[r2SCAN+rVV10] K2NiN2H2 (C2/m, #12): heat of formation = -0.14 eV per atom
[r2SCAN+U] CuAlCrO4 (Imma): heat of formation = -2.27 eV per atom
[DFT-HSE06] NiScRhO5 (nickel scandium rhodium oxide) (Cc, #9): heat of formation = -1.70 eV per atom
[DFT-r2SCAN] Nd2Fe3CoSi4 (neodymium iron cobalt silicide) (P4/nmm, #129): heat of formation = -0.56 eV per atom
[DFT-r2SCAN] MnFe2Ir (P4/mmm): heat of formation = -0.19 eV per atom
[DFT-r2SCAN] Sr2CoN2 (strontium cobalt nitride) (I4/mmm, #139): heat of formation = -0.69 eV per atom
[DFT-r2SCAN] Mo-Ru-Cu compound MoRu2Cu (P4/mmm, #123): heat of formation = 0.16 eV per atom
[DFT-r2SCAN] Mn2IrGe (P4/mmm): heat of formation = -0.35 eV per atom
[DFT-r2SCAN] YNi2Al2Si (yttrium nickel aluminum silicide) (P6/mmm, #191): heat of formation = -0.69 eV per atom
[r2SCAN+U] AlVBO5 (P21/c): heat of formation = -2.79 eV per atom
[r2SCAN+rVV10] HgGa2S2 (R-3m): heat of formation = -0.61 eV per atom
[DFT-r2SCAN] Bi2SbSe5 (C2/m, #12): heat of formation = -0.35 eV per atom